{"formula": "interstitial O near the interface of Al2O3 on Ga-terminated GaAs(001)", "case": "1.0 Å into the amorphous Al2O3 from interface 2, the lower cation-terminated (001) face of GaAs against Al2O3, bonded to 1 Al + 2 Ga at charge +2, bonded to 1 Al + 2 Ga at charge -2, Fermi level at the VBM of GaAs, against O2 molecules", "xc": "r²SCAN", "remark": "one site in one model; the defect moves or rebonds away from this site; not checked against measurements", "formation energy (charge -2) [eV]": -0.55}
{"formula": "the transition state of the gas-phase protolysis Ir(acac)3 + CH3OH → Ir(CH3O)(acac)2 + Hacac", "case": "singlet path; Hacac: acetylacetone (enol), acac: acetylacetonate", "xc": "ωB97X-D3(BJ)", "H-O distance (forming bond) [Å]": 0.98, "H-O Mayer bond order (forming bond)": 0.90}
{"formula": "silicon adatom on ruthenium (10-10)", "xc": "RPBE", "remark": "the same calculation in r2SCAN+rVV10 missed its lab check on barriers; the program warned about an electronic state; the slab's magnetism may be an artefact", "hopping diffusion barrier in the easiest direction [eV]": 0.555, "hopping diffusion barrier in the second easiest direction [eV]": 1.142}
{"formula": "amorphous oxide of In and Ga in the atomic ratio 2:1", "case": "O atom (bonded to 4 In at 2.07 to 2.42 Å), quenched sample no. 5, free of defects", "xc": "r²SCAN", "remark": "such values missed their lab check; a learned potential made the glass", "quadrupole coupling C_Q of ¹⁷O [MHz]": -3.46, "field-gradient asymmetry η": 0.62}
{"formula": "gaseous PFCl2", "case": "name: dichlorofluorophosphine", "xc": "binary-encounter-Bethe (BEB) theory on G0W0 levels//ωB97X-D3(BJ)", "remark": "not checked against measurements", "electron-impact ionization rate coefficient (Maxwellian electrons, kT = 2 eV) [m³/s]": 1.6e-16, "electron-impact ionization rate coefficient (Maxwellian electrons, kT = 3 eV) [m³/s]": 1.6e-15, "electron-impact ionization rate coefficient (Maxwellian electrons, kT = 5 eV) [m³/s]": 1.2e-14, "electron-impact ionization rate coefficient (Maxwellian electrons, kT = 10 eV) [m³/s]": 6.8e-14}
{"formula": "rhenium-doped 2H-WSe2 (P63/mmc) at a doping concentration of 2.0×10²¹ cm⁻³ (12.5% of W sites)", "case": "layered bulk, q = 0 dopants in a periodic supercell, cell fixed at the host r2SCAN+rVV10 lattice, dopant site mm2, spin-orbit coupling not included", "xc": "LAK on r²SCAN+rVV10 geometries", "remark": "not checked against measurements; another form is close in energy, and other methods may prefer it; its carriers are neither clearly free nor bound", "magnetic moment per dopant [μB]": 0.91, "magnetic moment on Re [μB]": 0.49, "magnetic moment on Re's neighbors [μB]": 0.06}
{"formula": "uncoated AlN(10-10) substrate", "case": "ordered monolayer of the phosphonic acid C11H25O4P (R-PO(OH)2 → RPO3H* + H*, R = 11-hydroxyundecyl, H* on a surface anion)", "xc": "r²SCAN+rVV10 on rev-vdW-DF2 geometries", "remark": "not checked against measurements; a small difference, which magnifies errors; at one density or more, protons moved, so the layer isn't quite the equation's product; at one density or more, the molecules pull a cation off the surface, and may etch it", "reaction energy per added molecule (on going from 3.24 to 4.32 per nm², negative if favourable) [eV]": -4.2}
{"formula": "bare Ag(111)", "case": "ordered monolayer of the alcohol C10H5F17O (R-OH → RO* + ½ H2, R = 1H,1H,2H,2H-perfluorodecyl), 2.32 molecules per nm², 1 per cell", "xc": "rev-vdW-DF2", "remark": "this kind of calculation missed its lab check; such changes were mostly too negative", "change in work function on coating [eV]": -0.08}
{"formula": "a free-standing (110) film of 6 cation layers cut from rutile (P42/mnm) TiO2", "case": "2×1 cell, bare, doped with 2 Sm for Ti and 1 O vacancy per 38 Å² cell, dopants in the outermost cation layer", "xc": "one-shot HSE06 on r²SCAN+rVV10 orbitals and geometries", "remark": "not checked against measurements; includes a lasting rearrangement of the host", "solution energy (taking up bixbyite Sm2O3 and giving off rutile TiO2) [eV per Sm]": 0.269}
{"formula": "interfacial diffusion of F along the N-terminated Ir(111)–TiN(111) coincidence boundary", "case": "16:13 coincidence cell, rotation angle 13.9°, TiN strained by 0.8% and 0.8%", "xc": "r²SCAN", "remark": "this method missed its lab check; an idealized interface", "migration barrier of the interstitial F (along [-101]) [eV]": 1.75, "migration barrier of the interstitial F (along [1-21]) [eV]": 1.75}
{"formula": "the gas-phase ion-pair formation e⁻ + MoMeCl5 → MoMeCl4⁺ (rearranged) + Cl⁻ + e⁻", "xc": "CCSD(T)//ωB97X-D3(BJ)", "remark": "not checked against measurements; some of this molecule's thresholds have a large triples correction", "thermochemical threshold energy at 0 K [eV]": 6.04}
{"formula": "reaction CoCp2(g) + 2 SiH3CH3(g) → CoSi2(s) + 6 C2H2(g) + 5 H2(g)", "xc": "optB88-vdW//rev-vdW-DF2", "remark": "this method missed its lab check, putting depositions too far uphill", "electronic reaction energy [eV]": 12.28, "reaction free energy with each gas at 1 bar (200 °C) [eV]": 6.04, "reaction free energy with each gas at 1 bar (300 °C) [eV]": 4.94, "reaction free energy with each gas at 1 bar (400 °C) [eV]": 3.81}